Calculated properties

CrSb (0001) (P6₃/mmc) covered by YGe₃ (001) (Cmcm) by r²SCAN+rVV10 -> work of separation 2.50 J/m², shortest distance across 2.58 Å, contact potential 0.74 eV